First-principles data

At the PBEsol level, substitutional arsenic on the antimony site in LaMg8Sb6 (R-3) (1 in 12) shows a substitution energy of -0.41 eV.